Simulation summary

compound & symmetry & functional & remark & result \\
\hline
Ca$_3$Fe$_3$SbSi$_2$O$_{14}$ & P321 & r2SCAN+U & has imaginary modes & most imaginary phonon frequency -38 cm-1; ω$_{max}$ 1019 cm-1; maximum longitudinal phonon frequency at the Gamma point 1010 cm-1 \\
SrMnN$_3$ & Cmcm & r2SCAN meta-GGA & has imaginary modes & most imaginary phonon frequency -134 cm-1; ω$_{max}$ 1401 cm-1 \\
Ruddlesden-Popper Ba2PbO4 & I4/mmm & r2SCAN meta-GGA & has imaginary modes & most imaginary phonon frequency -57 cm-1; ω$_{max}$ 644 cm-1; maximum longitudinal phonon frequency at the Gamma point 622 cm-1 \\
MnTh$_6$Cl$_{15}$ & Im$\bar{3}$m & r2SCAN+rVV10 & has imaginary modes & most imaginary phonon frequency -109 cm-1 \\
Ba$_3$Sc$_2$O$_7$ & I4/mmm & r2SCAN meta-GGA & has imaginary modes & most imaginary phonon frequency -104 cm-1 \\
ZrTi$_2$N$_4$ & Cmcm & r2SCAN meta-GGA & has imaginary modes & most imaginary phonon frequency -34 cm-1 \\
SnMo(PO$_4$)$_2$ & C2/m & r2SCAN+U & has imaginary modes & most imaginary phonon frequency -342 cm-1; ω$_{max}$ 1174 cm-1 \\
CuZrF$_6$ (copper(II) hexafluorozirconate) & C2/m & r2SCAN meta-GGA & has imaginary modes & most imaginary phonon frequency -37 cm-1; ω$_{max}$ 663 cm-1 \\
BaNd$_2$CoO$_5$ & Immm & r2SCAN+U & has imaginary modes & most imaginary phonon frequency -55 cm-1; ω$_{max}$ 744 cm-1; maximum longitudinal phonon frequency at the Gamma point 744 cm-1 \\
CsRbHgBr$_4$ & P2$_1$/m & r2SCAN+rVV10 & has imaginary modes & most imaginary phonon frequency -18 cm-1; ω$_{max}$ 188 cm-1; maximum longitudinal phonon frequency at the Gamma point 188 cm-1 \\
LiBiO2 & P4/nmm & r2SCAN+rVV10 & has imaginary modes & most imaginary phonon frequency -268 cm-1; ω$_{max}$ 770 cm-1; maximum longitudinal phonon frequency at the Gamma point 770 cm-1 \\
ZnSnP$_4$O$_{12}$ & C2/c & r2SCAN meta-GGA & has imaginary modes & most imaginary phonon frequency -100 cm-1; ω$_{max}$ 1354 cm-1; maximum longitudinal phonon frequency at the Gamma point 1348 cm-1 \\
Cs$_3$(BH$_4$)(B$_{12}$H$_{12}$) & P23 & r2SCAN meta-GGA & has imaginary modes & most imaginary phonon frequency -79 cm-1; ω$_{max}$ 2646 cm-1 \\
CaNiH3BP2O10 & C2/c & r2SCAN+U & has imaginary modes & most imaginary phonon frequency -548 cm-1; ω$_{max}$ 3693 cm-1; maximum longitudinal phonon frequency at the Gamma point 3693 cm-1 \\
Sr$_4$Hf$_3$O$_{10}$ & I4/mmm & r2SCAN meta-GGA & has imaginary modes & most imaginary phonon frequency -167 cm-1; ω$_{max}$ 868 cm-1 \\
Ca$_3$(BO$_3$)$_2$ (tricalcium borate) & P$\bar{1}$ & r2SCAN meta-GGA & has imaginary modes & most imaginary phonon frequency -55 cm-1; ω$_{max}$ 1419 cm-1; maximum longitudinal phonon frequency at the Gamma point 1419 cm-1 \\
LaAg2F8 & I422 & r2SCAN meta-GGA & has imaginary modes & most imaginary phonon frequency -186 cm-1 \\
Bi$_{16}$O$_{25}$ & I$\bar{4}$2m & r2SCAN meta-GGA & has imaginary modes & most imaginary phonon frequency -367 cm-1 \\
BiMoF$_6$ & R$\bar{3}$ & r2SCAN+U & has imaginary modes & most imaginary phonon frequency -26 cm-1; ω$_{max}$ 576 cm-1; maximum longitudinal phonon frequency at the Gamma point 564 cm-1 \\
Sr$_2$RhO$_4$ (distrontium rhodate) & I4/mmm & r2SCAN meta-GGA & has imaginary modes & most imaginary phonon frequency -137 cm-1 \\
Bi$_2$InS$_4$ & Pbam & r2SCAN+rVV10 & has imaginary modes & most imaginary phonon frequency -90 cm-1; ω$_{max}$ 278 cm-1 \\
antifluorite dipotassium hexachlororhenate & - & r2SCAN+rVV10 & has imaginary modes & most imaginary phonon frequency -26 cm-1; ω$_{max}$ 359 cm-1 \\
BiTiTaO$_6$ & P$\bar{3}$1c & r2SCAN meta-GGA & has imaginary modes & most imaginary phonon frequency -16 cm-1; ω$_{max}$ 758 cm-1 \\
RbMgRhF6 & Imma & r2SCAN meta-GGA & has imaginary modes & most imaginary phonon frequency -21 cm-1; ω$_{max}$ 635 cm-1; maximum longitudinal phonon frequency at the Gamma point 629 cm-1 \\